| compound | symmetry | functional | magnetic moment [μB/atom] |
|---|---|---|---|
| NbNS | Pmmn, no. 59 | r2SCAN+rVV10 | 0.00 |